Bismuth substituting for palladium in Pd2B (Pnnm) (1 in 16) was studied in AM05 (remark: doubtful: it includes the strain energy of another functional's geometry), where its substitution energy equals 2.74 eV.
Within HSE06, Sn substituting for Cd in wurtzite CdS (P63mc) (1 in 24) is found to have a substitution energy of 1.63 eV.
A neutral Al vacancy (site 2 of 3) in Ba2ZnGa3Al4 (P-4m2) (30-atom cell, from the pure elements) was studied in PBEsol, where its formation enthalpy equals 1.13 eV.
Within r2SCAN+SOC, gold substituting for tantalum in α-Ta2C (P-3m1) (1 in 18) is found to have a substitution energy of 3.56 eV.
Within r²SCAN, the (110) surface of ZnMoO4 (P2/c) (10.8 Å film) is found to have an ionization energy of 8.37 eV.
Within vdW-DF, the (110) surface of YAlO3 (Pmc21) (11.8 Å film) (remark: doubtful: it includes the strain energy of another functional's geometry) is found to have a surface formation energy of 1.54 J/m2.
A neutral missing hafnium atom (4-fold site) in HfSnS3Te (Cm) (24-atom cell, from the pure elements) was studied in r2SCAN+D3(BJ), where its formation enthalpy equals 5.76 eV.
Within LDA, BaSrO2 (P-6m2) (remark: doubtful: it includes the strain energy of another functional's geometry) is found to have a heat of formation of -2.85 eV/atom.
InAlBAs3 (Pm) was studied in TPSS, where its computed VBM–CBM gap equals 0.00 eV.
The (10-10) surface of Sc4RuCu2Ga (R-3m) (5.3 Å film) was studied in r²SCAN, where its average DOS within approximately ±0.2 eV of the Fermi level equals 0.672 states/eV per atom.
Within r²SCAN, a neutral Al vacancy (4-fold site) in LaIr2CoAl4 (R-3m) (32-atom cell) is found to have an average DOS within approximately ±0.4 eV of the Fermi level of 0.482 states/eV per atom.
Within r²SCAN, a neutral missing carbon atom (site 4 of 4) in Ti5V3C4 (Cm) (36-atom cell) is found to have an average DOS within approximately ±0.4 eV of the Fermi level of 0.741 states/eV per atom.
A neutral Li interstitial in RbNa2H3 (Immm) (30-atom cell) was studied in r²SCAN, where its maximum displacement of a host atom from its unrelaxed position equals 0.720 angstrom.
MgO3 (Aea2) was studied in PBEsol, where its V/N equals 9.3 Å^3/atom.
Within BEEF-vdW, germanium substituting for arsenic in Pt5GaAs (P4/mmm) (1 in 4) is found to have an average DOS within approximately ±0.4 eV of the Fermi level of 0.282 states/eV per atom.
Within r²SCAN, IrNi3CuAl5(110) surface (P4mm) (4.1 Å film) is found to have an avg. NN distance rNN of 2.453 angstrom, a separation of the film's two opposite outermost atomic planes of 2.283 angstrom and a min. internuclear distance of 2.402 angstrom.